Calculations on Ti2NbMoCo4Al4 [Cm, #8] with r2SCAN meta-GGA yield a density of states within about 0.4 eV of the Fermi level of 0.631 states/eV per atom. With rev-vdW-DF2, we obtain for Cu2CrSe4 [Ama2, #40] a density of states within about 0.4 eV of the Fermi level of 0.607 states/eV per atom, a spin polarisation near the Fermi level of 23.49 %, a largest spin moment on one atom of 1.365 μB and an energy relative to the I-42m order of 140.1 meV/atom.